{"compound": "Sr2ScAlS5", "space_group": "Cmc21", "system": "holes", "method": "HSE06 with spin–orbit coupling", "highest power factor over relaxation time (300 K) [×10¹⁰ W/(m K² s)]": 5.9, "highest power factor over relaxation time (600 K) [×10¹⁰ W/(m K² s)]": 15, "highest power factor over relaxation time (900 K) [×10¹⁰ W/(m K² s)]": 24}
{"compound": "beta-NaFeO2-type MgSiN2", "system": "electrons", "method": "HSE06 with spin–orbit coupling", "highest power factor over relaxation time (300 K) [×10¹⁰ W/(m K² s)]": 2.5, "highest power factor over relaxation time (600 K) [×10¹⁰ W/(m K² s)]": 6.8, "highest power factor over relaxation time (900 K) [×10¹⁰ W/(m K² s)]": 12}
{"compound": "La2SiO5", "space_group": "P21/c", "system": "holes", "method": "HSE06 with spin–orbit coupling", "remark": "The holes are so heavy that they may hop rather than move in bands, which the calculation assumes", "highest power factor over relaxation time (300 K) [×10¹⁰ W/(m K² s)]": 14, "highest power factor over relaxation time (600 K) [×10¹⁰ W/(m K² s)]": 16, "highest power factor over relaxation time (900 K) [×10¹⁰ W/(m K² s)]": 15}
{"compound": "MgBeTe2", "space_group": "P-4m2", "system": "electrons", "method": "r2SCAN with spin–orbit coupling", "highest power factor over relaxation time (with a coefficient of at least 100 microvolt per K, 600 K) [×10¹⁰ W/(m K² s)]": 32}